Calculations on the junction between HgZnS (Hg content 50%) and AlAs grown on Ge(110) with HSE06+SOC (remark: this method failed a lab check: barrier for electrons) yield a conduction band offset (AlAs relative to Hg$_{0.5}$Zn$_{0.5}$S) of 1.034 eV.

With a dielectric-dependent hybrid+SOC, we obtain for the junction between β-(Al$_{0.625}$Ga$_{0.375}$)$_{2}$O$_{3}$ and β-Al$_{1.5}$In$_{0.25}$Ga$_{0.25}$O$_{3}$ grown on β-Al$_{1.5}$In$_{0.25}$Ga$_{0.25}$O$_{3}$(001) a conduction band offset (β-Al1.5In0.25Ga0.25O3 relative to β-(Al0.625Ga0.375)2O3) of -0.278 eV, a calculated energy gap of β-(Al0.625Ga0.375)2O3 of 6.568 eV and a calculated energy gap of β-Al$_{1.5}$In$_{0.25}$Ga$_{0.25}$O$_{3}$ of 6.341 eV.

Calculations on the junction between AlAsP (P content 31.25%) and GaAsSb (Sb content 12.5%) grown on GaAs(001) with HSE06+SOC yield a conduction band offset (GaAs$_{0.875}$Sb$_{0.125}$ relative to AlAs$_{0.6875}$P$_{0.3125}$) of 0.030 eV, a valence band offset (AlAs$_{0.6875}$P$_{0.3125}$ relative to GaAs$_{0.875}$Sb$_{0.125}$) of -0.903 eV, a calculated energy gap of AlAs$_{0.6875}$P$_{0.3125}$ of 1.930 eV and a calculated energy gap of GaAs$_{0.875}$Sb$_{0.125}$ of 1.057 eV.

Calculations on the junction between GaAsSb (Sb content 31.25%) and GaAsSb (Sb content 6.25%) grown on In$_{0.25}$Ga$_{0.75}$As(001) with HSE06+SOC yield a conduction band offset (GaAs$_{0.9375}$Sb$_{0.0625}$ relative to GaAs$_{0.6875}$Sb$_{0.3125}$) of -0.141 eV, a valence band offset (GaAs$_{0.6875}$Sb$_{0.3125}$ relative to GaAs$_{0.9375}$Sb$_{0.0625}$) of 0.222 eV, a calculated energy gap of GaAs$_{0.6875}$Sb$_{0.3125}$ of 0.841 eV and a calculated energy gap of GaAs$_{0.9375}$Sb$_{0.0625}$ of 0.922 eV.

With HSE06+SOC, we obtain for CdTe/Hg0.25Cd0.75Te on CdTe(110) a conduction band offset (Hg$_{0.25}$Cd$_{0.75}$Te relative to CdTe) of -0.329 eV, a valence band offset (CdTe relative to Hg$_{0.25}$Cd$_{0.75}$Te) of -0.133 eV, a calculated energy gap of CdTe of 1.266 eV and a calculated energy gap of Hg$_{0.25}$Cd$_{0.75}$Te of 0.805 eV.

Calculations on the junction between GaAsSb (Sb content 6.25%) and AlAsSb (Sb content 6.25%) grown on GaAs(110) with HSE06+SOC yield a conduction band offset (AlAs$_{0.9375}$Sb$_{0.0625}$ relative to GaAs$_{0.9375}$Sb$_{0.0625}$) of 0.096 eV, a valence band offset (GaAs$_{0.9375}$Sb$_{0.0625}$ relative to AlAs$_{0.9375}$Sb$_{0.0625}$) of 0.523 eV, a calculated energy gap of GaAs$_{0.9375}$Sb$_{0.0625}$ of 1.146 eV and a calculated energy gap of AlAs$_{0.9375}$Sb$_{0.0625}$ of 1.765 eV.

With a dielectric-dependent hybrid+SOC, we obtain for β-Al0.75Ga1.25O3/β-Al0.5Ga1.5O3 on β-Al0.75Ga1.25O3(001) a conduction band offset (β-Al$_{0.5}$Ga$_{1.5}$O$_{3}$ relative to β-Al$_{0.75}$Ga$_{1.25}$O$_{3}$) of -0.237 eV, a calculated energy gap of β-Al$_{0.75}$Ga$_{1.25}$O$_{3}$ of 5.937 eV and a calculated energy gap of β-Al$_{0.5}$Ga$_{1.5}$O$_{3}$ of 5.611 eV.

With a dielectric-dependent hybrid+SOC, we obtain for β-AlGaO3/β-Al1.5Ga0.5O3 on β-Al1.5Ga0.5O3(001) a conduction band offset (β-Al$_{1.5}$Ga$_{0.5}$O$_{3}$ relative to β-AlGaO$_{3}$) of 0.403 eV, a calculated energy gap of β-AlGaO$_{3}$ of 6.473 eV and a calculated energy gap of β-Al$_{1.5}$Ga$_{0.5}$O$_{3}$ of 7.041 eV.

Calculations on the junction between InGaP (In content 37.5%) and Ge grown on Ge(110) with HSE06+SOC (remark: this method failed a lab check: barrier for electrons) yield a conduction band offset (Ge relative to In$_{0.375}$Ga$_{0.625}$P) of -0.249 eV.

Calculations on the junction between MgS$_{0.4375}$Se$_{0.5}$Te$_{0.0625}$ and CdS grown on InP(001) with HSE06+SOC yield a conduction band offset (CdS relative to MgS$_{0.4375}$Se$_{0.5}$Te$_{0.0625}$) of -1.247 eV, a valence band offset (MgS$_{0.4375}$Se$_{0.5}$Te$_{0.0625}$ relative to CdS) of 0.020 eV, a calculated energy gap of MgS$_{0.4375}$Se$_{0.5}$Te$_{0.0625}$ of 3.319 eV and a calculated energy gap of CdS of 2.092 eV.

With HSE06+SOC, we obtain for the junction between Si$_{0.90625}$Ge$_{0.0625}$Sn$_{0.03125}$ and SiGe (Ge content 21.875%) grown on Si$_{0.75}$Ge$_{0.25}$(001) a conduction band offset (Si$_{0.78125}$Ge$_{0.21875}$ relative to Si$_{0.90625}$Ge$_{0.0625}$Sn$_{0.03125}$) of 0.062 eV, a valence band offset (Si$_{0.90625}$Ge$_{0.0625}$Sn$_{0.03125}$ relative to Si$_{0.78125}$Ge$_{0.21875}$) of -0.029 eV, a calculated energy gap of Si$_{0.90625}$Ge$_{0.0625}$Sn$_{0.03125}$ of 0.990 eV and a calculated energy gap of Si$_{0.78125}$Ge$_{0.21875}$ of 1.023 eV.

With HSE06+SOC, we obtain for the junction between GaAsP (P content 12.5%) and GaPSb (Sb content 37.5%) grown on GaAs(001) a conduction band offset (GaP$_{0.625}$Sb$_{0.375}$ relative to GaAs$_{0.875}$P$_{0.125}$) of 0.283 eV, a valence band offset (GaAs$_{0.875}$P$_{0.125}$ relative to GaP$_{0.625}$Sb$_{0.375}$) of -0.301 eV, a calculated energy gap of GaAs$_{0.875}$P$_{0.125}$ of 1.401 eV and a calculated energy gap of GaP$_{0.625}$Sb$_{0.375}$ of 1.383 eV.